Calculated properties

Pd2SeS3 (space group P-3m1) by LDA (remark: doubtful: it includes the strain energy of another functional's geometry) => mixing energy relative to PdSe$_2$ and PdS$_2$ in the P-3m1 structure -0.821 meV/atom